HSE06 on r2SCAN geometries gives boron replacing silicon at the carbon-core 90° Shockley partial basal dislocation in SiC (P63mc, #186) (4H polytype, Burgers vector 1/3⟨1-100⟩, line along ⟨11-20⟩, glide plane (0001), core structure: glide set, with the double-period reconstruction, one defect per 12.3 Å of line) (remark: the same calculation in r2SCAN missed its lab check in Si) a defect–dislocation binding energy at E_F = E_V + 0.49 eV, positive for attraction of 1.70 eV and a defect–dislocation binding energy at E_F = E_V + 2.91 eV, positive for attraction of 0.45 eV.
detailed balance with unit sticking on rev-vdW-DF2 gives cyclo[CH(SiCl3)CHCHCHCH]* on Si-terminated TaSi2(10-12) (remark: this method missed its lab check on binding energies) a log10(k_d/s⁻¹) for desorption at 200 °C of 6.0, a log10(k_d/s⁻¹) for desorption at 300 °C of 8.3 and a log10(k_d/s⁻¹) for desorption at 400 °C of 9.9.